Ru dissolved in RhSi [No. 62] (chemical potentials bounded by the elemental phases or spontaneous vacancy formation, competing compounds not considered) was studied in PBEsol on r²SCAN geometries (remark: not checked against measurements), where its activation energy for interstitial diffusion at equilibrium under Rh-rich conditions, referenced to the most stable site equals 4.00 eV and its activation energy for interstitial diffusion at equilibrium under Si-rich conditions, referenced to the most stable site equals 5.77 eV.
Within DFT-HSE06, a substitutional antimony impurity at the gallium site (SbGa) in beta-Ga$_2$O$_3$ [No. 12] (Ga site type: 6 × O at mean 2.00 Å, spin polarization 0 μB at q = +2 and 1 μB at q = +1) (remark: one charge is never the lowest (negative U); from an extrapolated curve; such values missed their lab check) is found to have a lattice relaxation energy in charge state +1, starting from the relaxed structure of charge state +2 of 0.95 eV and a S (q = +1, from the q = +2 geometry) of 19.
B trapped at a vacancy of N in MoN [Pnma] was studied in r²SCAN+rVV10 on rescaled r²SCAN geometries (remark: not checked against measurements), where its log₁₀(N$_{vac}$/N$_{host}$) for a trapped B fraction of 0.5 at T = 100 °C equals -60.5, its log₁₀(N$_{vac}$/N$_{host}$) for a trapped B fraction of 0.5 at T = 400 °C equals -33.4 and its log₁₀(N$_{vac}$/N$_{host}$) for a trapped B fraction of 0.5 at T = 800 °C equals -20.9.
An In atom (bonded to 6 O at 2.07 to 2.54 Å) in non-crystalline In-Ga oxide of metal composition In:Ga = 1:2 (quenched structure 6, no defects) was studied in HSE06 on r²SCAN geometries (remark: such values missed their lab check, which had only other elements; a learned potential made the glass), where its C_Q (e²qQ/h) of ¹¹⁵In equals 301 MHz.
Al(Me-amd)Cl$_2$ on the Al/Ni-terminated NiAl(110) surface (Me-amd: N,N'-dimethylacetamidinate) was studied in detailed balance with unit sticking on optB88-vdW//rev-vdW-DF2 (remark: the same calculation in rev-vdW-DF2 missed its lab check on binding energies), where its log10 of the thermal desorption rate constant k$_{des}$ in s⁻¹ at 200 °C equals 2.4.
The band of the C-C stretch of CH3 bonded to C (mixed with the rock of CH3 bonded to C; the higher in wavenumber of 2 such; one mode per cell) at the reacting site after the step O-HfCl3* + iPrOH → O-HfCl2(OiPr)* + HCl (earlier: HfCl4 binds at O-H and loses Cl as HCl) on α-cristobalite SiO2(101) with 4.9 single silanols per nm² (1.6 nm² cell) was studied in DFT-PBEsol (remark: such values missed their lab check in r2SCAN+rVV10; another conformer than in r2SCAN+rVV10; the product may have lower forms), where its harmonic wavenumber equals 1127 cm-1.
The ligand transfer F* + SiCl4 → Cl* + SiFCl3, which hands Cl to a top Li atom (originally bonded to 5 F) on (100) surface of LiF (lateral cell area of 1.18 nm²) was studied in transition-state theory on ωB97M-V//r²SCAN+rVV10 (remark: r2SCAN+rVV10 missed its lab check on barriers; a higher saddle may lie on the way; a lower path may exist; the saddle covers only a later part of the step), where its log10 of the rate in s⁻¹ at which a free site reacts over the barrier with the gas at 1 Torr, 150 °C equals -6.7, its log10 of the rate in s⁻¹ at which a free site reacts over the barrier with the gas at 1 Torr, 250 °C equals -5.2, its log10 of the rate in s⁻¹ at which a free site reacts over the barrier with the gas at 1 Torr, 350 °C equals -4.1, its log10(k/s⁻¹) from the adsorbed state at 150 °C equals 0.0, its log10(k/s⁻¹) from the adsorbed state at 250 °C equals 2.3 and its log10(k/s⁻¹) from the adsorbed state at 350 °C equals 3.8.
The recoil ejection of HfF from the surface of F-bearing amorphous HfO$_2$, rearranged (single trajectory, E$_{recoil}$ = 26.12 eV, HfF with its bridging ligands kicked collectively along the outward normal, 4 Hf–O + 2 Hf–F + 1 F–Hf bonds to the surface, Hf depth 3.49 Å below the top atom, cell area 1.19 nm², 0 K) was studied in r²SCAN molecular dynamics (remark: a learned potential made the glass), where its PE gain (t = 10.21 fs) equals 2.02 eV, its PE gain (t = 21.59 fs) equals 5.00 eV, its PE gain (t = 33.96 fs) equals 6.90 eV, its PE gain (t = 47.51 fs) equals 7.40 eV, its PE gain (t = 60.82 fs) equals 9.16 eV and its PE gain (t = 77.79 fs) equals 9.28 eV.